DFT results

Formula, System, Functional, Remark, "log10(s_r) at 300 °C, with s_r the reactive sticking coefficient without blocking by the layer"
reaction Mo(CH2CHCH2)Cp(CO)2* → Mo(CH2CHCH2)Cp(CO)* + CO* on Mo(321) precovered with 6.6 CO per nm², 1.67 nm² cell, harmonic transition-state theory on r2SCAN+rVV10//rev-vdW-DF2, "the same calculation in rev-vdW-DF2 missed its lab check on clean surfaces' barriers; the saddle has no imaginary mode on a rigid slab; any barrier to entering the layer is left out; the saddle is mainly another motion than the bond's breaking; may be too fast, as any rise to the separated fragments isn't counted", 0.0